r2SCAN+rVV10 gives OsCl5 (space group C2/m) a maximum local magnetic moment of 1.42 Bohr magnetons, a net magnetization of 0.00 T and an E(lowest non-FM order) − E(FM) of -55 meV per magnetic atom.
r2SCAN meta-GGA predicts that K2NiF4-type SrLaCoO4 (space group I4mm) has a net magnetization of 0.3 μB per atom.
r2SCAN+rVV10 predicts that Ti6Os2Be (space group I4/mmm) has a ρ_calc of 8.34 g/cm3, a decomposition energy ΔEd (compound minus competing phases) of 75 meV atom⁻¹, a cohesive energy of 5.97 eV atom⁻¹ and a DOS at EF of 0.94 per eV per atom.
r2SCAN+rVV10 gives KIBr2 (space group Pnma) a mean atomic volume of 34 Å^3/atom.